## orthorhombic TiSrSi$_{2}$O$_{7}$ (No. 63), under uniaxial strain of +1.5% in the [001] direction, other dimensions fixed
DFT (PBEsol) results
lowest optical-branch frequency at the BZ center (negative for an imaginary mode): 63.30 1/cm
average high-frequency dielectric constant: 3.296
long-wavelength refractive index n$_{∞}$ averaged over polarisation directions: 1.815

## Ti2Rh2BiAs (P-4m2)
HSEsol results
lowest optical-branch frequency at the BZ center (negative for an imaginary mode): 100.7 1/cm